{"formula": "Ca2Zr2PbGeO10", "sg": "P1, #1", "xc": "DFT-LDA", "remark": "doubtful: the cell and its end members may not have kept one structure", "CaZrGeO5–CaZrPbO5 mixing energy (P-1 endmembers as reference) [meV atom⁻¹]": 19.05}